- monoclinic HfO2 (space group P21/c), Cu on Hf's site, net spin 1 μB at charge 0 and 2 μB at charge -1, in a metastable form at charge 0: HISS (remark: the same atoms are lower as another defect; may be a broken-symmetry spin state; the spin is unsure; this method missed its lab check) (0/-1) level relative to the valence band maximum 1.14 eV, (0/-1) level's depth below the conduction band minimum 5.43 eV